| Formula | Symmetry | Functional | Result |
|---|---|---|---|
| orthorhombic CaInGa2 | Cmcm, #63 | r2SCAN meta-GGA | ΔE_f -0.40 eV/atom |
| Sc2Co2RuIr | C2/m | DFT (PBEsol) | atomic volume 14.5 A^3/atom |
| cubic YInF6 | Fm-3m, #225 | r2SCAN meta-GGA | atomic volume 19.1 A^3/atom |
| triclinic Ag2Au3Sn | P1, #1 | r²SCAN+SOC | atomic volume 18.2 A^3/atom |